{"compound": "a-InGaZnO4 model prepared by cooling at 270 K/ps", "system": "O atom (neighbours Ga at 1.93 Å (which has 5 O), Zn at 2.04 Å (4 O), In at 2.19 Å (6 O), In at 2.22 Å (6 O)), defect-free, quenched sample 4", "method": "LAK ΔSCF on r²SCAN geometries", "remark": "not checked against measurements; a learned potential made the glass", "O 1s binding energy relative to the average for oxygen in the defect-free film [eV]": 0.40}